Calculated properties

Gd2GeO4(CO3) [No. 2] was studied in DFT (r2SCAN), where its electrons per atom (filled shells, Gd 5d) equals 1.1, its band centre from the valence band top (filled shells, Gd 5d) equals -3.28 eV, its electrons per atom (filled shells, Gd 4f) equals 7.1, its band centre from the valence band top (filled shells, Gd 4f) equals -2.71 eV, its electrons per atom (filled shells, Ge 4s) equals 0.5 and its band centre from the valence band top (filled shells, Ge 4s) equals -6.93 eV.
Within DFT (r2SCAN), YAg2O4 [No. 15] is found to have an electron density of states mass of 3.2 m_e, an effective density of conduction states at 300 K of 1.4e+20 per cm³, a distance to the next conduction band of its spin of 0.00 eV, a hole mass of 8.0 m_e, a hole density of states mass of 13 m_e and an effective density of valence states at 300 K of 1.2e+21 per cm³.